Calculations on Cs2U2Te5 (#64) with HSE yield a calculated bandgap energy of 0.60 eV. Calculations on Nb6MnGa (#200) with r²SCAN yield a PDOS(E_F) of niobium 4d orbitals per eV per atom of Nb of 0.67, a PDOS(E_F) of manganese 3d orbitals per eV per atom of Mn of 0.31, a PDOS(E_F) of gallium 4s orbitals per eV per atom of Ga of 0.028 and a PDOS(E_F) of gallium 4p orbitals per eV per atom of Ga of 0.12. Calculations on AgGa3Al (#186) with r²SCAN yield a n(Al 3p) per atom summed over filled states of 1.9 and a normalized first moment of the occupied Al 3p projected density of states about E_F of -4.82 eV. Calculations on LaCu2Ag2 (#139) with r²SCAN yield a Drude plasma energy ħΩ_p of 4.63 eV, an RMS Fermi velocity of 6.05 ×10⁵ m/s, an electrical resistivity times electron MFP of 14.8 ×10⁻¹⁶ Ω m², a minimum plasma frequency of 4.43 eV, a max. plasma freq. of 5.01 eV and a figure of merit ρλ along the optimal transport axis of 12.5 ×10⁻¹⁶ Ω m².